DFT results

| Compound | Symmetry | Method | Remark | Energy of the lowest plasmon for the best-conducting or the mean polarisation [eV] |
|---|---|---|---|---|
| YMg$_{3}$Hf$_{12}$C$_{4}$N$_{12}$ | Fmm2, No. 42 | r²SCAN, for the best-conducting or the mean polarisation | above a zero of ε1 at 1.97 eV that is too damped to count | 20.15 |
| CaHfZrN$_{3}$ | P-3m1, No. 164 | r²SCAN, for the best-conducting or the mean polarisation | - | 1.91 |
| Ti$_{2}$Ta$_{3}$Ge$_{3}$ | P6$_{3}$/mcm, No. 193 | r²SCAN, for the best-conducting or the mean polarisation | above a zero of ε1 at 1.27 eV that is too damped to count | 20.10 |
| Mg$_{6}$GeAsN$_{2}$ | Fm-3m, No. 225 | r²SCAN, for the best-conducting or the mean polarisation | above a zero of ε1 at 1.14 eV that is too damped to count | 15.49 |
| 1T-TaS$_{2}$ | - | r²SCAN, for the best-conducting or the mean polarisation | above a zero of ε1 at 2.75 eV that is too damped to count | 21.87 |
| Cu2Ge3As2Te2 | Imm2 | r²SCAN+rVV10, for the best-conducting or the mean polarisation | above a zero of ε1 at 0.54 eV that is too damped to count | 16.71 |
| Sc$_{11}$ZrO$_{16}$ | I4/mmm, No. 139 | r²SCAN, for the best-conducting or the mean polarisation | - | 2.22 |
| SnSbTe | P4/nmm, No. 129 | r²SCAN+rVV10, for the best-conducting or the mean polarisation | above a zero of ε1 at 5.44 eV that is too damped to count | 15.43 |